Relaxed structures from a DFT study of a Si vacancy near the interface of SiO2 on Si(111)

They can include metastable forms and reference structures, such as a clean host or a free molecule. Learned potentials proposed many of the starting structures, and made any amorphous part.

A periodic cell (H6O85Si181, charge -4), relaxed in r2SCAN:
272
Lattice="11.5491 0 0 0 13.3358 0 -0.2515 0.7446 30.4363" pbc="T T T"
Si 9.491 3.622 0.585
Si 7.559 0.195 0.675
Si 11.386 0.277 0.725
Si 11.54 6.894 0.749
Si 9.533 10.246 0.705
Si 5.554 10.322 0.743
Si 3.73 0.384 0.811
Si 1.907 3.45 0.761
Si 5.615 3.592 0.839
Si 3.711 6.935 0.758
Si 1.792 10.272 0.751
Si 7.575 6.85 0.864
Si 7.595 2.455 1.41
Si 7.54 9.155 1.388
Si 11.41 2.504 1.458
Si 1.857 5.714 1.504
Si 9.569 5.802 1.497
Si 11.44 9.124 1.518
Si 1.799 12.517 1.461
Si 5.623 12.517 1.534
Si 9.491 12.461 1.497
Si 5.617 5.812 1.591
Si 3.689 9.145 1.561
Si 3.766 2.492 1.778
Si 7.599 2.46 3.803
Si 11.425 2.488 3.842
Si 7.564 9.143 3.792
Si 1.799 12.488 3.838
Si 1.829 5.766 3.871
Si 5.642 5.813 3.928
Si 9.544 5.796 3.857
Si 3.703 9.131 3.912
Si 11.423 9.126 3.872
Si 5.641 12.484 3.89
Si 9.5 12.469 3.853
Si 3.743 2.478 4.068
Si 9.516 1.355 4.618
Si 7.605 4.684 4.605
Si 5.657 8.043 4.65
Si 9.492 8.024 4.624
Si 7.579 11.348 4.623
Si 11.433 11.356 4.625
Si 1.781 1.349 4.674
Si 5.702 1.353 4.685
Si 3.742 4.709 4.739
Si 11.452 4.689 4.662
Si 1.781 7.987 4.666
Si 3.714 11.365 4.656
Si 1.795 1.343 7.032
Si 5.69 1.349 7.031
Si 9.516 1.352 6.984
Si 7.607 4.692 6.969
Si 11.449 4.687 7.016
Si 1.763 7.982 7.042
Si 5.657 8.034 7.008
Si 9.502 8.01 7.002
Si 7.591 11.342 6.987
Si 3.721 11.353 7.021
Si 11.429 11.352 6.989
Si 3.746 4.702 7.068
Si 3.743 0.242 7.797
Si 7.609 0.222 7.781
Si 11.423 0.227 7.804
Si 1.818 3.572 7.802
Si 5.696 3.582 7.776
Si 9.525 3.575 7.76
Si 3.728 6.927 7.807
Si 7.577 6.909 7.781
Si 1.788 10.218 7.779
Si 9.515 10.234 7.787
Si 5.664 10.253 7.789
Si 11.384 6.872 7.891
Si 5.732 3.589 10.121
Si 9.526 3.585 10.104
Si 7.586 6.888 10.143
Si 1.777 10.195 10.138
Si 5.683 10.242 10.15
Si 7.613 13.559 10.136
Si 1.832 3.577 10.151
Si 3.714 6.907 10.154
Si 9.524 10.232 10.158
Si 3.756 13.579 10.165
Si 11.434 13.574 10.167
Si 11.314 6.813 10.304
Si 7.649 2.441 10.9
Si 3.797 2.504 10.89
Si 11.443 2.477 10.92
Si 5.648 5.809 10.921
Si 3.736 9.138 10.893
Si 7.606 9.123 10.947
Si 1.814 12.425 10.895
Si 5.693 12.463 10.938
Si 1.8 5.79 10.966
Si 11.403 9.069 10.99
Si 9.513 12.453 10.97
Si 9.331 5.679 11.169
Si 3.874 2.557 13.238
Si 7.823 2.743 13.223
Si 3.739 9.167 13.235
Si 1.821 12.41 13.245
Si -0.009 2.542 13.272
Si 1.881 5.757 13.325
Si 5.935 5.81 13.259
Si 7.643 9.169 13.319
Si 9.519 12.508 13.346
Si 5.745 12.563 13.301
Si 11.317 8.987 13.364
Si 8.362 5.272 13.595
Si 1.931 1.361 13.824
Si 5.868 1.532 13.946
Si 5.677 8.054 13.918
Si 11.378 4.777 14.008
Si 1.837 8.01 14.024
Si 3.797 11.388 14.025
Si 9.617 1.434 14.076
Si 3.904 4.779 14.131
Si 9.341 7.731 14.131
Si 11.401 11.289 14.056
Si 7.602 11.377 14.171
Si 7.892 4.81 16.026
Si 1.98 1.383 16.108
Si 5.741 8.067 16.242
Si 5.805 1.482 16.285
Si 0.074 4.715 16.348
Si 1.926 8.057 16.379
Si 3.78 11.391 16.385
Si 11.406 11.39 16.412
Si 9.655 1.464 16.477
Si 9.501 7.989 16.511
Si 3.868 4.76 16.572
Si 7.59 11.366 16.598
Si 5.965 3.74 16.988
Si 0.109 13.658 17.035
Si 3.88 13.658 16.994
Si 7.518 6.836 17.148
Si -0.004 6.951 17.133
Si 1.797 10.293 17.077
Si 7.665 13.688 17.141
Si 1.904 3.485 17.152
Si 9.677 3.746 17.207
Si 3.902 7.071 17.279
Si 5.601 10.179 17.257
Si 9.533 10.195 17.305
H 3.87 13.722 18.477
O 0.573 0.461 18.64
O 6.308 3.941 18.621
O 1.66 2.981 18.748
O 6.951 6.541 18.715
O 1.629 10.265 18.726
O 7.455 0.556 18.785
O 9.769 3.914 18.88
O 4.146 7.461 18.916
O 5.299 9.867 18.894
O 9.594 9.994 18.979
Si 0.202 6.806 19.443
Si 1.248 1.629 19.529
Si 6.628 5.202 19.584
H 1.21 5.787 19.843
Si 4.581 8.742 19.833
O 10.294 6.293 20.037
O 7.973 11.695 20.119
Si 8.049 13.305 20.14
Si 9.558 4.841 20.19
O 0.743 8.192 20.214
Si 1.659 9.554 20.151
O 2.545 1.036 20.307
O 9.57 13.789 20.35
Si 8.921 10.413 20.377
O 7.966 4.944 20.462
O 3.199 9.236 20.54
O 5.357 5.333 20.622
O 0.167 1.935 20.701
O 5.562 8.485 21.134
O 8.018 9.265 21.074
O 1.126 10.62 21.239
Si 10.686 0.913 21.41
O 7.225 13.839 21.398
O 10.158 4.181 21.529
O 10.056 10.773 21.458
O 4.775 1.405 21.568
Si 3.174 1.449 21.719
H 1.395 7.216 21.824
O -0.085 12.925 21.92
Si 6.731 9.163 22.046
Si -0.094 11.311 22.019
O 2.71 2.946 22.151
Si 5.207 5.502 22.223
Si 6.055 0.893 22.393
O 10.059 1.786 22.635
O 6.312 10.625 22.615
O 6.639 6.094 22.664
O 3.952 6.438 22.709
O 1.312 6.766 22.672
Si 10.441 3.359 22.867
O 2.679 13.769 22.893
O 5.122 4.104 23.044
O 0.426 3.46 23.286
O 5.609 12.99 23.302
O 6.618 2.019 23.392
Si 1.993 3.397 23.538
O 7.1 8.403 23.455
Si 2.567 6.342 23.587
O 0.022 10.89 23.564
Si 6.053 11.571 23.893
Si 7.012 6.885 24.006
Si 5.978 3.285 24.139
O 9.659 3.988 24.123
O 2.483 4.813 24.078
Si 2.28 0.717 24.444
O 8.411 6.324 24.627
O 2.346 2.309 24.682
O 0.758 13.615 24.705
O 7.194 4.076 24.816
O 4.824 11.071 24.81
O 7.34 11.743 24.875
H 9.869 13.078 24.867
O 2.403 7.156 24.994
Si 0.727 10.598 24.974
O 2.307 10.907 24.952
Si 8.629 4.761 25.067
O 5.782 6.613 25.053
O 4.992 2.854 25.344
O 0.594 9.041 25.303
O 3.317 13.266 25.403
Si 3.554 11.674 25.608
Si 11.104 13.068 25.648
Si 1.48 7.936 26.075
O 0.019 11.559 26.067
Si 7.538 11.983 26.472
O 9.076 4.656 26.616
Si 5.718 6.251 26.643
O 7.515 13.554 26.837
Si 5.04 3.233 26.922
O 8.943 11.31 26.912
O 5.757 4.684 27.026
O 0.351 7.139 26.953
O 10.911 13.98 26.952
O 7.044 6.977 27.162
O 2.484 8.594 27.168
O 3.762 11.434 27.193
O 4.356 6.791 27.287
O 6.357 11.277 27.287
O 3.582 3.291 27.582
O 5.865 2.094 27.699
O 8.423 2.438 27.804
O 10.887 3.152 27.819
O 10.624 9.375 27.794
O 1.519 1.766 27.935
Si 9.377 3.723 27.914
Si 7.266 1.35 27.973
Si 3.757 8.084 28.034
O 4.907 9.214 28.003
Si 5.016 10.824 28.033
Si -0.08 1.658 28.072
O 9.47 7.048 28.08
Si 10.911 7.787 28.08
Si 9.296 10.263 28.1
O 8.052 9.221 28.183
Si 7.966 7.612 28.296
Si 2.647 2.625 28.72
O 9.169 4.452 29.341
O 7.271 0.727 29.452
O 11.026 1.07 29.5
O 0.003 7.612 29.539
O 3.354 7.713 29.534
O 9.418 11.075 29.479
O 5.039 11.321 29.549
O 3.473 1.565 29.629
O 1.947 3.813 29.585
O 7.263 7.24 29.677
H 1.552 10.971 29.691
H 5.19 4.352 29.791

A periodic cell (H6O85Si181, charge -4), relaxed in r2SCAN:
272
Lattice="11.5491 0 0 0 13.3358 0 -0.2515 0.7446 30.4363" pbc="T T T"
Si 9.532 3.628 0.585
Si 7.605 0.202 0.673
Si 11.432 0.283 0.712
Si 1.845 10.274 0.742
Si 5.599 10.342 0.708
Si 9.577 10.262 0.688
Si 3.772 0.39 0.808
Si 1.944 3.456 0.768
Si 5.659 3.599 0.838
Si 0.024 6.903 0.751
Si 3.751 6.94 0.761
Si 7.607 6.859 0.868
Si 7.638 2.461 1.409
Si 7.583 9.171 1.366
Si 11.449 2.506 1.456
Si 1.894 5.721 1.501
Si 9.605 5.808 1.495
Si 11.485 9.134 1.504
Si 3.754 9.156 1.541
Si 1.845 12.52 1.455
Si 5.67 12.525 1.527
Si 9.539 12.47 1.492
Si 5.655 5.816 1.599
Si 3.809 2.498 1.775
Si 7.65 2.461 3.801
Si 11.477 2.482 3.836
Si 7.625 9.147 3.771
Si 1.859 12.483 3.832
Si 9.56 12.468 3.849
Si 1.882 5.766 3.867
Si 5.694 5.811 3.932
Si 9.593 5.794 3.854
Si 3.795 9.136 3.89
Si 11.486 9.126 3.86
Si 5.702 12.486 3.881
Si 3.796 2.475 4.065
Si 9.565 1.353 4.616
Si 7.654 4.685 4.609
Si 1.872 8.001 4.623
Si 9.546 8.027 4.609
Si 7.638 11.348 4.616
Si 11.494 11.352 4.618
Si 1.835 1.344 4.669
Si 5.755 1.352 4.683
Si 3.792 4.706 4.74
Si 11.503 4.682 4.656
Si 5.739 8.038 4.66
Si 3.78 11.363 4.651
Si 1.853 1.34 7.028
Si 5.746 1.343 7.029
Si 9.57 1.347 6.979
Si -0.047 4.682 7.006
Si 7.664 4.686 6.973
Si 1.888 8.001 6.984
Si 5.772 8.01 7.028
Si 9.571 8.006 6.984
Si -0.051 11.343 6.978
Si 3.801 11.343 7.017
Si 7.659 11.336 6.984
Si 3.801 4.694 7.068
Si 3.802 0.236 7.794
Si 7.663 0.215 7.783
Si 11.475 0.217 7.789
Si 1.868 3.567 7.804
Si 5.749 3.574 7.78
Si 9.57 3.569 7.762
Si -0.042 6.91 7.774
Si 3.825 6.92 7.805
Si 1.867 10.221 7.768
Si 5.743 10.232 7.797
Si 9.584 10.226 7.781
Si 7.69 6.877 7.851
Si 5.767 3.569 10.128
Si 9.589 3.595 10.106
Si -0.037 6.87 10.13
Si 1.868 10.203 10.127
Si -0.068 13.549 10.147
Si 7.661 13.555 10.139
Si 1.858 3.574 10.153
Si 3.845 6.88 10.157
Si 5.771 10.207 10.163
Si 9.603 10.216 10.152
Si 3.811 13.572 10.162
Si 7.791 6.816 10.252
Si -0.086 2.441 10.896
Si 7.686 2.445 10.911
Si 3.818 2.493 10.894
Si 1.901 5.804 10.944
Si 3.814 9.114 10.892
Si 1.866 12.43 10.887
Si 5.742 12.438 10.938
Si 5.776 5.777 10.956
Si -0.043 9.082 10.966
Si 7.706 9.075 10.957
Si 9.557 12.435 10.962
Si 9.737 5.705 11.156
Si 3.772 2.546 13.245
Si 11.304 2.736 13.216
Si 3.812 9.135 13.232
Si 1.819 12.517 13.232
Si 7.635 2.482 13.266
Si 5.78 5.718 13.319
Si 1.61 5.773 13.294
Si 7.796 8.996 13.325
Si 5.735 12.441 13.304
Si 9.517 12.461 13.34
Si -0.059 9.104 13.353
Si 10.575 5.251 13.601
Si 1.748 1.499 13.793
Si 7.942 4.725 13.893
Si 5.76 7.993 13.934
Si 5.693 1.383 14.001
Si 1.914 7.991 14.019
Si 3.764 11.364 14.006
Si 9.558 1.382 14.068
Si 3.686 4.765 14.127
Si 9.706 7.729 14.136
Si -0.094 11.362 14.052
Si 7.636 11.248 14.166
Si 1.883 1.383 16.076
Si 11.371 4.768 16.098
Si 7.673 4.637 16.213
Si 5.696 1.414 16.343
Si 5.703 8.026 16.255
Si 1.872 8.017 16.385
Si 3.731 11.345 16.356
Si 11.378 11.365 16.414
Si 9.588 1.43 16.467
Si 9.504 7.937 16.526
Si 3.703 4.729 16.572
Si 7.553 11.32 16.589
Si 1.665 3.523 17.028
Si 0.043 13.636 17.036
Si 3.758 13.603 16.983
Si 5.753 3.656 17.114
Si 7.467 6.774 17.141
Si 1.762 10.256 17.078
Si 7.604 13.645 17.131
Si 9.608 3.706 17.222
Si -0.039 6.871 17.163
Si 3.844 7.039 17.278
Si 5.553 10.146 17.255
Si 9.495 10.158 17.293
H 3.688 13.631 18.464
O 0.515 0.487 18.637
O 1.377 3.081 18.644
O 6.074 3.877 18.748
O 6.908 6.468 18.713
O 1.652 10.286 18.727
O 7.429 0.515 18.778
O 9.731 3.871 18.893
O 4.134 7.42 18.908
O 5.24 9.843 18.892
O 9.564 10.001 18.969
Si 1.145 1.718 19.476
Si 0.156 6.79 19.48
Si 6.539 5.163 19.616
Si 4.533 8.708 19.832
H 1.176 5.817 19.943
O 10.232 6.263 20.052
O 0.59 8.257 20.126
Si 1.609 9.527 20.135
Si 8.02 13.294 20.143
O 2.525 1.246 20.204
Si 9.498 4.81 20.191
O 7.946 11.684 20.154
Si 8.9 10.399 20.374
O 9.538 13.783 20.359
O 7.899 4.877 20.454
O 3.139 9.165 20.533
O 0.119 1.943 20.715
O 5.299 5.372 20.673
O 5.528 8.48 21.135
O 7.997 9.239 21.053
O 1.112 10.614 21.229
O 7.189 0.528 21.382
Si 10.657 0.902 21.417
O 4.745 1.447 21.535
O 10.088 4.166 21.548
O 10.036 10.743 21.461
Si 3.143 1.551 21.647
O -0.114 12.91 21.913
Si 6.712 9.152 22.03
Si -0.111 11.297 22.004
O 2.714 3.042 22.133
Si 5.188 5.513 22.27
Si 6.009 0.907 22.367
O 1.405 6.855 22.6
O 6.315 10.62 22.6
O 10.043 1.766 22.66
O 6.641 6.079 22.68
O 3.949 6.454 22.775
O 2.614 13.845 22.79
Si 10.418 3.343 22.872
H 0.617 7.279 22.941
O 5.101 4.115 23.09
O 5.558 12.981 23.246
O 0.411 3.471 23.258
O 6.573 2.006 23.397
O 7.104 8.399 23.441
Si 1.978 3.434 23.525
Si 2.561 6.375 23.625
O 0.011 10.874 23.553
Si 6.042 11.583 23.859
Si 7.022 6.888 24.006
O 9.671 3.977 24.149
O 2.434 4.845 24.105
Si 5.969 3.279 24.159
Si 2.263 0.737 24.363
O 2.342 2.323 24.644
O 8.42 6.319 24.629
O 0.75 13.621 24.657
O 7.202 4.06 24.822
O 4.824 11.067 24.784
O 7.328 11.79 24.841
O 2.305 10.89 24.946
H 9.864 13.098 24.87
O 2.387 7.192 25.025
Si 0.721 10.607 24.963
Si 8.631 4.754 25.077
O 5.794 6.626 25.056
O 0.576 9.046 25.301
O 3.312 13.267 25.294
O 5.003 2.855 25.38
Si 3.553 11.687 25.566
Si 11.112 13.089 25.627
Si 1.468 7.966 26.108
O 0.025 11.58 26.052
Si 7.537 12.003 26.441
O 9.078 4.666 26.627
Si 5.723 6.283 26.646
O 7.516 13.569 26.83
O 10.947 0.669 26.932
Si 5.071 3.26 26.948
O 8.937 11.317 26.886
O 5.775 4.719 27.037
O 0.338 7.151 26.959
O 7.038 7.029 27.162
O 2.462 8.624 27.203
O 6.358 11.281 27.245
O 3.769 11.489 27.159
O 4.352 6.829 27.267
O 3.614 3.32 27.606
O 5.91 2.136 27.732
O 8.476 2.428 27.805
O 10.924 3.171 27.809
O 10.623 9.389 27.786
O 1.556 1.782 27.924
Si 9.409 3.728 27.915
Si 7.3 1.361 27.977
Si 3.757 8.11 28.039
O 4.889 9.256 27.995
Si 5.015 10.864 28.005
Si -0.043 1.676 28.059
O 9.465 7.068 28.088
Si 10.905 7.804 28.089
Si 9.3 10.29 28.091
O 8.057 9.251 28.212
Si 7.965 7.64 28.305
Si 2.676 2.634 28.726
O 9.204 4.454 29.342
O 7.314 0.727 29.451
O 11.068 1.081 29.487
O 0.014 7.627 29.537
O 3.387 7.712 29.537
O 9.451 11.114 29.459
O 5.066 11.369 29.519
O 3.504 1.568 29.626
O 1.97 3.815 29.593
O 7.267 7.247 29.682
H 1.609 10.975 29.682
H 5.238 4.363 29.79

A periodic cell (H6O85Si181, charge -3, net moment 1 μB), relaxed in r2SCAN:
272
Lattice="11.5491 0 0 0 13.3358 0 -0.2515 0.7446 30.4363" pbc="T T T"
Si 9.503 3.616 0.575
Si 7.568 0.189 0.664
Si 11.396 0.271 0.714
Si -0.001 6.887 0.738
Si 3.719 6.928 0.748
Si 9.545 10.241 0.696
Si 1.806 10.264 0.744
Si 5.563 10.315 0.731
Si 3.74 0.377 0.8
Si 1.919 3.442 0.753
Si 5.628 3.585 0.831
Si 7.585 6.842 0.855
Si 7.606 2.45 1.405
Si 7.55 9.15 1.379
Si 11.42 2.498 1.453
Si 1.864 5.708 1.498
Si 9.578 5.796 1.495
Si 11.451 9.117 1.511
Si 1.808 12.51 1.455
Si 5.632 12.51 1.528
Si 9.499 12.456 1.491
Si 5.625 5.807 1.585
Si 3.701 9.138 1.558
Si 3.777 2.486 1.771
Si 7.606 2.455 3.799
Si 11.432 2.482 3.837
Si 7.571 9.138 3.785
Si 1.805 12.483 3.833
Si 9.505 12.462 3.848
Si 1.834 5.761 3.867
Si 5.647 5.808 3.922
Si 9.55 5.79 3.854
Si 3.711 9.127 3.91
Si 11.431 9.12 3.867
Si 5.646 12.48 3.884
Si 3.751 2.473 4.062
Si 9.519 1.35 4.62
Si 7.606 4.681 4.606
Si 9.496 8.02 4.624
Si 7.581 11.344 4.621
Si 11.437 11.353 4.626
Si 1.786 1.346 4.674
Si 5.706 1.349 4.687
Si 3.745 4.706 4.74
Si 11.455 4.684 4.664
Si 1.786 7.983 4.669
Si 5.663 8.039 4.653
Si 3.717 11.362 4.657
Si 1.797 1.343 7.033
Si 5.692 1.346 7.034
Si 9.519 1.35 6.985
Si 7.607 4.69 6.969
Si 11.449 4.686 7.017
Si 1.764 7.979 7.044
Si 5.66 8.031 7.012
Si 9.503 8.01 7.002
Si 7.592 11.341 6.986
Si 3.721 11.35 7.022
Si 11.43 11.351 6.99
Si 3.747 4.7 7.069
Si 3.742 0.241 7.802
Si 7.61 0.221 7.787
Si 11.423 0.227 7.808
Si 1.817 3.572 7.807
Si 5.695 3.58 7.781
Si 9.523 3.574 7.761
Si 3.728 6.925 7.811
Si 7.58 6.907 7.788
Si 1.786 10.216 7.784
Si 9.514 10.234 7.791
Si 5.664 10.252 7.794
Si 11.38 6.872 7.895
Si 5.724 3.59 10.126
Si 9.521 3.584 10.105
Si 1.77 10.197 10.142
Si 7.609 13.559 10.141
Si 1.826 3.579 10.155
Si 3.708 6.909 10.159
Si 7.584 6.888 10.151
Si 5.678 10.244 10.155
Si 9.518 10.233 10.163
Si 3.75 13.58 10.171
Si 11.429 13.575 10.171
Si 11.307 6.813 10.313
Si 7.643 2.444 10.902
Si 3.789 2.505 10.896
Si 11.437 2.479 10.924
Si 5.642 5.812 10.926
Si 3.729 9.142 10.899
Si 1.807 12.427 10.904
Si 5.687 12.465 10.945
Si 1.794 5.792 10.973
Si 7.599 9.124 10.952
Si 11.396 9.071 10.997
Si 9.508 12.455 10.976
Si 9.326 5.672 11.18
Si 3.865 2.562 13.244
Si 7.82 2.751 13.224
Si 3.731 9.177 13.24
Si -0.016 2.552 13.275
Si 1.879 5.765 13.33
Si 5.921 5.819 13.265
Si 7.634 9.175 13.324
Si 1.813 12.414 13.252
Si 5.741 12.571 13.308
Si 11.309 8.988 13.369
Si 9.512 12.515 13.351
Si 8.341 5.284 13.605
Si 1.92 1.367 13.828
Si 5.667 8.064 13.924
Si 5.861 1.543 13.954
Si 11.377 4.788 14.01
Si 1.831 8.017 14.031
Si 3.791 11.398 14.034
Si 9.612 1.442 14.082
Si 3.896 4.782 14.14
Si 9.33 7.734 14.139
Si 11.392 11.294 14.062
Si 7.596 11.382 14.18
Si 7.886 4.819 16.028
Si 1.971 1.391 16.111
Si 5.732 8.076 16.246
Si 5.797 1.487 16.291
Si 0.07 4.726 16.35
Si 1.919 8.064 16.385
Si 3.772 11.399 16.392
Si 11.398 11.397 16.417
Si 9.647 1.471 16.483
Si 9.496 7.993 16.516
Si 3.86 4.767 16.58
Si 7.583 11.373 16.606
Si 5.957 3.745 16.989
Si 0.102 13.665 17.039
Si 3.869 13.666 16.997
Si -0.01 6.959 17.139
Si 1.79 10.3 17.083
Si 7.657 13.696 17.148
Si 1.895 3.491 17.157
Si 9.674 3.755 17.206
Si 7.51 6.845 17.152
Si 3.895 7.078 17.285
Si 5.593 10.187 17.264
Si 9.527 10.199 17.309
H 3.858 13.734 18.48
O 0.57 0.466 18.64
O 6.314 3.948 18.616
O 1.65 2.985 18.749
O 6.947 6.546 18.714
O 1.622 10.272 18.728
O 7.448 0.562 18.789
O 9.763 3.927 18.875
O 4.141 7.467 18.918
O 5.293 9.873 18.896
O 9.593 9.987 18.977
Si 1.243 1.633 19.534
Si 0.198 6.815 19.451
Si 6.627 5.207 19.587
H 1.208 5.795 19.841
Si 4.576 8.748 19.838
O 10.289 6.301 20.037
O 7.975 11.694 20.101
Si 8.047 13.303 20.141
Si 9.556 4.848 20.192
O 0.736 8.202 20.217
Si 1.654 9.563 20.156
O 2.542 1.04 20.306
O 9.567 13.791 20.347
Si 8.919 10.412 20.375
O 7.964 4.95 20.461
O 3.193 9.242 20.541
O 5.355 5.335 20.619
O 0.16 1.937 20.702
O 5.559 8.489 21.134
O 8.014 9.266 21.071
O 1.124 10.631 21.242
Si 10.679 0.916 21.413
O 7.222 13.823 21.403
O 10.162 4.185 21.525
O 10.053 10.776 21.454
O 4.776 1.398 21.564
Si 3.175 1.448 21.718
H 1.39 7.232 21.836
O -0.093 12.93 21.926
Si 6.729 9.166 22.046
Si -0.099 11.316 22.022
O 2.714 2.945 22.151
Si 5.206 5.503 22.222
Si 6.054 0.889 22.394
O 10.049 1.792 22.634
O 6.31 10.63 22.61
O 6.639 6.097 22.66
O 3.95 6.438 22.705
O 1.308 6.75 22.667
Si 10.442 3.363 22.865
O 2.679 13.767 22.891
O 5.123 4.106 23.041
O 0.428 3.453 23.283
O 5.607 12.994 23.313
O 6.622 2.021 23.383
Si 1.995 3.395 23.537
O 7.097 8.407 23.455
Si 2.566 6.339 23.583
O 0.016 10.89 23.566
Si 6.051 11.571 23.892
Si 7.012 6.888 24.002
Si 5.982 3.285 24.132
O 9.666 3.998 24.12
O 2.482 4.811 24.079
Si 2.28 0.715 24.442
O 8.409 6.328 24.629
O 2.349 2.307 24.681
O 0.757 13.615 24.703
O 7.198 4.076 24.812
O 4.826 11.067 24.811
O 2.306 10.901 24.95
O 7.342 11.736 24.872
H 9.868 13.073 24.866
O 5.781 6.612 25.049
O 2.408 7.16 24.988
Si 0.725 10.596 24.972
Si 8.631 4.764 25.063
O 4.999 2.851 25.34
O 0.592 9.038 25.303
O 3.315 13.262 25.402
Si 3.553 11.67 25.604
Si 11.104 13.064 25.642
Si 1.483 7.934 26.068
O 0.021 11.558 26.068
Si 7.541 11.977 26.467
O 9.076 4.652 26.613
Si 5.719 6.249 26.637
O 7.523 13.549 26.834
Si 5.05 3.231 26.914
O 0.357 7.132 26.948
O 8.945 11.302 26.91
O 10.91 13.977 26.949
O 5.764 4.684 27.025
O 7.042 6.982 27.159
O 2.484 8.591 27.167
O 3.763 11.429 27.191
O 4.357 6.786 27.286
O 6.362 11.273 27.288
O 3.592 3.287 27.58
O 5.876 2.095 27.698
O 8.435 2.431 27.815
O 10.897 3.151 27.817
O 10.63 9.368 27.793
O 1.526 1.759 27.931
Si 9.386 3.72 27.907
Si 7.274 1.345 27.966
Si 3.758 8.081 28.027
O 4.909 9.21 28.007
Si 5.018 10.82 28.025
Si -0.074 1.655 28.063
O 9.474 7.042 28.072
Si 10.916 7.779 28.07
Si 9.303 10.258 28.096
O 8.059 9.218 28.2
Si 7.971 7.606 28.289
Si 2.656 2.618 28.71
O 9.183 4.45 29.338
O 7.275 0.719 29.448
O 11.036 1.067 29.496
O 0.005 7.601 29.533
O 3.356 7.708 29.529
O 9.434 11.074 29.475
O 5.042 11.318 29.545
O 3.482 1.559 29.624
O 1.957 3.804 29.583
O 7.275 7.223 29.674
H 1.572 10.96 29.686
H 5.207 4.344 29.783
